Computed values

| Compound | Space group | System | Functional | Remark | Highest Γ-point phonon frequency [cm^-1] |
|---|---|---|---|---|---|
| rhombohedral Hg2Zn3S2Te3 | R3m | under biaxial strain of +0.5% in the (10-10) plane | r2SCAN | without LO-TO splitting | 315 |
| hexagonal BaP | P-62m | - | PBEsol | without LO-TO splitting | 436 |